First-principles data

* interfacial Ge dangling bond (O₂Ge back-bonds) at the Ge(001)/GeO2 interface, structural model 2, 1.1 Å into the amorphous GeO2 from interface 1, total charge 0, reaction: Ge• + HF → Ge-F + H: LC-ωPBE (remark: one path at one site in one model; an end point may not be fully relaxed; the path dips below its start; not checked against measurements) reaction energy (negative = exothermic) 0.84 eV
* C dangling bond (backed by three Si, a C adatom over a second-layer C) near the interface of nitrided SiO2 on the polar faces of 4H-SiC, 0.5 Å into the amorphous SiO2 from interface 1, the Si face, (0001), of 4H-SiC against nitrided SiO2, total charge +1, reaction: C-H + H in a bond of the channel → bare C + H2: HSE06 (remark: one path at one site in one model; the bonds that change differ from those named; an end point may not be fully relaxed; the path dips below its end; this method missed its lab check) reaction energy (negative = exothermic) 0.06 eV
* host-network oxygen near the interface of a-InGaZnO4 covered by a-Al2O3, 1.6 Å into the amorphous InGaZnO4 from interface 2, total charge +1, reaction: O-H → H on another O, sought towards the channel's middle: HISS (remark: one path at one site in one model; an end point may not be fully relaxed; may include a change elsewhere in the stack; the reactants have a lower arrangement; the products have a lower arrangement; not checked against measurements) reaction energy (negative = exothermic) -0.41 eV
* Si dangling bond with three Si back-bonds in the near-interface region of Si(001) covered by Al2O3, 0.9 Å into the Si from interface 1, the upper (001) face of Si against Al2O3, total charge 0, reaction: Si• + HF → Si-F + H: r²SCAN+rVV10 (remark: one path at one site in one model; the start was held apart, and is no minimum; the released atom ends up bonded, not free; the path dips below its start; not checked against measurements) reaction energy (negative = exothermic) 0.12 eV
* silicon dangling bond with back bonds to two oxygen atoms and one silicon atom near the interface of SiO2 with Si0.75Ge0.25(110) strained to match the silicon lattice, 1.4 Å into the amorphous SiO2 from interface 1, total charge 0, reaction: Si-H → bare Si + H in a nearby bond: RPBE (remark: one path at one site in one model; the bonds that change differ from those named; the same calculation in HSE06 missed its lab check) reaction energy (negative = exothermic) 2.32 eV
* threefold-coordinated Si atom bonded to two N and one O, close to the Si2N2O/Si(001) interface, 3.4 Å into the amorphous Si2N2O from interface 2, total charge 0, reaction: Si-H → bare Si + H on a nearby anion: RPBE (remark: one path at one site in one model; not checked against measurements) reaction energy (negative = exothermic) 2.21 eV
* a regular Si-O bond near the interface of amorphous SiO2 on amorphous InGaZnO4 (model 2), 2.1 Å into the amorphous SiO2 from interface 1, total charge 0, reaction: Si-O + a free H atom → Si• + H-O: r²SCAN+rVV10 (remark: one path at one site in one model; an end point may not be fully relaxed; the path dips below its end; not checked against measurements) reaction energy (negative = exothermic) 0.40 eV
* threefold-coordinated Si atom bonded to two Si and one O, close to the HfO2/Si(001) interface, 0.6 Å into the Si from interface 2, the lower (001) face of Si against HfO2, total charge 0, reaction: Si-H + H′2 → Si-H′ + HH′: r²SCAN (remark: one path at one site in one model; the reactants have a lower arrangement; the products have a lower arrangement; the same calculation in HSE06 missed its lab check) reaction energy (negative = exothermic) 0.32 eV
* an O vacancy near the interface of SiO2 on Si(001), 0.0 Å into the Si from interface 1, total charge 0, reaction: Si-Si + H2 → Si-H + H-Si: HISS (remark: one path at one site in one model; the reactants have a lower arrangement; the products have a lower arrangement; not checked against measurements) reaction energy (negative = exothermic) -0.27 eV
* non-defect Zr-O bond near the interface of a-SiO2 covered by a-ZrO2, 2.1 Å into the amorphous ZrO2 from interface 1, total charge 0, reaction: Zr-O + H2O → Zr-OH + H-O: r²SCAN+rVV10 (remark: one path at one site in one model; the bonds that change differ from those named; an end point may not be fully relaxed; may include a change elsewhere in the stack; the path dips below its end; not checked against measurements) reaction energy (negative = exothermic) 1.27 eV
* a regular In-O bond near the interface of amorphous HfO2 on amorphous InGaZn4O7, 0.7 Å into the amorphous InGaZn4O7 from interface 2, total charge 0, reaction: among the atoms of In-O + HF, a step that breaks Ga-F, Zn-O, Zn-O, Zn-O, O-Hf, Hf-O, Hf-O and O-H and forms Zn-F, Zn-O, Zn-O, O-Hf, O-Hf, Hf-O, Hf-O and O-H: RPBE (remark: one path at one site in one model; an end point may not be fully relaxed; may include a change elsewhere in the stack; not checked against measurements) reaction energy (negative = exothermic) 0.32 eV
* host-network oxygen near the interface of a-InGa3Zn2O8 covered by a-HfO2, 2.0 Å into the amorphous HfO2 from interface 1, total charge +1, reaction: O-H → H on another O, sought towards the channel's middle: HSE06 (remark: one path at one site in one model; the reactants have a lower arrangement; the products have a lower arrangement; not checked against measurements) reaction energy (negative = exothermic) -0.56 eV
* Si dangling bond back-bonded to three C atoms near the Al2O3/4H-SiC(0001) interface, 0.9 Å into the 4H-SiC from interface 1, the Si face, (0001), of 4H-SiC against Al2O3, total charge 0, reaction: Si• + H2 → Si-H + H: HSE06 (remark: one path at one site in one model; the end was held apart, and is no minimum; this method missed its lab check) reaction energy (negative = exothermic) 0.26 eV
* non-defect Hf-O bond near the interface of a-In3GaZn2O8 covered by a-HfO2, 1.7 Å into the amorphous HfO2 from interface 1, total charge 0, reaction: among the atoms of Hf-O + H2, a step that breaks Zn-O and H-H and forms In-H, Zn-O and O-H: RPBE (remark: one path at one site in one model; not checked against measurements) reaction energy (negative = exothermic) 0.04 eV
* three-coordinated Si defect (2 × Si, 1 × O neighbors) near the interface of Si(001) with a SiO2/HfO2 stack, SiO2 next to the Si, 0.6 Å into the Si from interface 1, the upper (001) face of Si against SiO2, total charge 0, reaction: Si-H + H′2 → Si-H′ + HH′: r²SCAN+rVV10 (remark: one path at one site in one model; the same calculation in HSE06 missed its lab check) reaction energy (negative = exothermic) -0.49 eV
* non-defect Hf-O bond near the interface of a-InGaZnO4 covered by a-HfO2, 1.5 Å into the amorphous HfO2 from interface 2, total charge 0, reaction: Hf-O + H2 → Hf-H + H-O: r²SCAN (remark: one path at one site in one model; not checked against measurements) reaction energy (negative = exothermic) 0.39 eV